{"compound": "Ge", "system": "nearest-neighbor C_Ge–In_Ge pair", "method": "HSE06", "remark": "shallow levels aren't counted", "only stable charge [e]": -1}
{"compound": "half-Heusler NiTbSb", "system": "(100) slab, TbSb termination above Ni, from the bulk band edges", "method": "r2SCAN", "remark": "4f levels left out", "ionization potential [eV]": 3.5}
{"compound": "Sb1.75Cr0.25S3", "space_group": "P1", "system": "random alloy", "method": "r2SCAN+rVV10", "remark": "The cell didn't keep the structure that is given, since its atoms moved up to 1.2 Å from their sites, so its values are those of a distorted form", "energy of formation [eV per atom]": -0.4}
{"compound": "Y0.5Gd0.5TiO3", "space_group": "Pnma, No. 62", "system": "random substitutional alloy", "method": "r2SCAN+U", "mean nearest neighbour distances (Y–O) [Å]": 2.44, "mean nearest neighbour distances (Gd–O) [Å]": 2.47}
{"compound": "Mg3Si6P8", "space_group": "P4_332, No. 212", "system": "C_P, Wyckoff position 8c at (0.35, 0.35, 0.35)", "method": "r2SCAN with HSE06 band edges", "unpaired electrons (charge +1)": 0.00, "unpaired electrons (charge 0)": 1, "unpaired electrons (charge -1)": 0.00}
{"compound": "IrAs2.25Sb0.75", "space_group": "Im-3, No. 204", "system": "random substitutional alloy", "method": "r2SCAN", "mean nearest neighbour distances (Ir–As) [Å]": 2.48, "mean nearest neighbour distances (Ir–Sb) [Å]": 2.57, "mean nearest neighbour distances (As–As) [Å]": 2.59, "mean nearest neighbour distances (As–Sb) [Å]": 2.68, "mean nearest neighbour distances (Sb–Sb) [Å]": 2.77}
{"compound": "4H-SiC", "system": "arsenic at the silicon position adjacent to vanadium at the silicon position", "method": "r2SCAN", "lowest energy found relative to the nearest pair (charge +2, 4.36 Å apart) [eV]": -0.14}
{"compound": "Ca5SrO6", "space_group": "C2/m, No. 12", "system": "La_Sr", "method": "r2SCAN with HSE06 band edges", "transition level above valence band (+1/0) [eV]": 5.16, "transition level below conduction band (+1/0) [eV]": 0.03}
{"compound": "V3AgO8", "space_group": "P2_1/m, No. 11", "system": "(100) slab, O termination above V, from the bulk band edges", "method": "HSE06", "electron affinity [eV]": 5.2}
{"compound": "chalcopyrite AgAlS2", "space_group": "I-42d", "system": "Sm on Ag's site", "method": "HSE06", "remark": "4f levels left out", "transition level above valence band (+2/+1) [eV]": 2.19, "transition level below conduction band (+2/+1) [eV]": 0.97, "transition level above valence band (+1/0) [eV]": 2.77, "transition level below conduction band (+1/0) [eV]": 0.39}
{"compound": "BaZn3B2O6F2", "space_group": "P-3, No. 147", "system": "(0001) slab, half a plane of Ba termination above F, from the bulk band edges", "method": "HSE06", "ionization potential [eV]": 6.0}
{"compound": "CsC2O2", "space_group": "C2/m, No. 12", "system": "(001) slab, Cs termination above 2 O, from the bulk band edges", "method": "HSE06", "electron affinity [eV]": 0.5}
{"compound": "Al2EuGe", "space_group": "Pnma, No. 62", "system": "(210) slab, Al termination above Ge", "method": "r2SCAN", "surface energy [J/m²]": 0.8}
{"compound": "Mg2TeSe", "space_group": "I-42d, No. 122", "system": "V_Te", "method": "DD-RSH-CAM", "transition level above valence band (+2/0) [eV]": 2.34, "transition level below conduction band (+2/0) [eV]": 1.68, "transition level above valence band (0/-1) [eV]": 3.56, "transition level below conduction band (0/-1) [eV]": 0.46, "transition level above valence band (-1/-2) [eV]": 3.98, "transition level below conduction band (-1/-2) [eV]": 0.04}
{"compound": "BiSb3Te6", "space_group": "Cm", "system": "F on Te's site, site 2a at 0.41 0 0.8", "method": "r2SCAN+rVV10 with HSE06 band edges", "remark": "further charges may be stable", "transition level above valence band (+1/-3) [eV]": 0.38, "transition level below conduction band (+1/-3) [eV]": 0.14}
{"compound": "Ga2Ca3N4", "space_group": "C2/c, No. 15", "system": "La_Ca, 8f site at (0.12, 0.36, 0.54), most favorable growth conditions for the defect", "method": "r2SCAN with HSE06 band edges", "remark": "further charges may be stable", "formation energy with Fermi level in mid gap [eV]": 0.57}
{"compound": "Zr3La4O12", "space_group": "P1, No. 1", "system": "La_Zr, at (0.84, 0.7, 0.46) on Wyckoff site 1a, growth optimized to form this defect", "method": "r2SCAN with HSE06 band edges", "remark": "further charges may be stable", "formation energy with Fermi level at valence band top (charge +1) [eV]": -0.33, "formation energy with Fermi level at valence band top (charge -1) [eV]": 1.64}
{"compound": "FeAl3Si2", "space_group": "Pbcn", "system": "(010) surface, ending in Si over Al", "method": "r2SCAN", "tensile surface stress averaged over directions [N/m]": 2.7}
{"compound": "Sb2Se2S", "space_group": "R3m, No. 160", "method": "r2SCAN+rVV10", "exfoliation energy [meV/Å²]": 19.3, "exfoliation energy [meV/atom]": 53, "layer step in vacuum level [eV]": 0.39}
{"compound": "ZrHfO4", "space_group": "Pc, No. 7", "system": "nearest-neighbor La_Hf–Mg_Hf pair, atomically ordered alloy", "method": "r2SCAN", "transition level above valence band (0/-1) [eV]": 0.25, "transition level above valence band (-1/-3) [eV]": 0.89}
{"compound": "Mg6Se5S", "space_group": "C2/m, No. 12", "system": "H_i", "method": "r2SCAN with HSE06 band edges", "unpaired electrons (charge +1)": 0.00, "unpaired electrons (charge 0)": 1, "unpaired electrons (charge -1)": 0.00}
{"compound": "Pt5Ni", "space_group": "P4/mmm, No. 123", "system": "(001) slab, Pt termination above Pt, Pt and Ni", "method": "r2SCAN", "work function [eV]": 5.8}
{"compound": "AuAsO4", "space_group": "C2/c, No. 15", "system": "Ge_As, host decomposition products as atomic reservoirs", "method": "r2SCAN with HSE06 band edges", "remark": "further charges may be stable", "formation energy with Fermi level in mid gap [eV]": 2.17}
{"compound": "In2O2.812Se0.188", "space_group": "Ia-3, No. 206", "system": "random substitutional alloy", "method": "r2SCAN", "mixing energy [meV/atom]": 90.3, "interaction parameter [eV per shared site]": 2.568, "density [g/cm³]": 6.96, "volume above Vegard's law [%]": 0.2}